Benchmark for Cs2NaScF6 (Fm-3m)

Lattice constant a
- expt.: 8.853 Å (cubic, perovskite-related)
- calculated, DFT-LDA: 8.584 Å